crystal	space group	theory	result
RuSnMnO6	No. 102	r2SCAN+U	modulus of rigidity 106 GPa; elastic modulus (E) 274 GPa; lateral contraction ratio ν 0.29; calculated density 6.38 g/cm3; K 208 GPa; Ranganathan–Ostoja-Starzewski anisotropy index 1.7
LaAu2Al	Pnma	r2SCAN	N(EF) including spin-orbit coupling 0.57 per eV per atom
pyrite-type IrTe2	-	r2SCAN	reflectance at 450 nm 47 %; reflectance at 550 nm 44 %; reflectance at 633 nm 38 %; reflectance at 650 nm 36 %
YKPo2	No. 166	r2SCAN+rVV10	calculated band-gap energy 1.36 eV
Al4Zn3AuY2	No. 115	r2SCAN	absorptive part of the interband relative permittivity at 0.5 eV 44; absorptive part of the interband relative permittivity at 0.75 eV 29; absorptive part of the interband relative permittivity at 1 eV 28; absorptive part of the interband relative permittivity at 1.25 eV 23; absorptive part of the interband relative permittivity at 1.5 eV 25; absorptive part of the interband relative permittivity at 2 eV 22
In2Zn2O5	No. 194	r2SCAN	principal component of the electric field gradient at the zinc site -1.54 ×10²¹ V/m²; ηQ(Zn) 0.00; abs(CQ) for Zn 4.54 MHz; highest-frequency Zn NQR line 1.36 MHz
PdRb2PoO6	No. 164	r2SCAN	ab-plane hole mass 12 m₀; mh* along c 3.1 m₀
BiAlSr	No. 62	r2SCAN+rVV10	principal component of the electric field gradient at the strontium site 3.54 ×10²¹ V/m²; ηQ(Sr) 0.22; abs(CQ) for Sr 26.1 MHz; highest-frequency Sr NQR line 4.34 MHz; principal component of the electric field gradient at the aluminum site 2.82 ×10²¹ V/m²; ηQ(Al) 0.97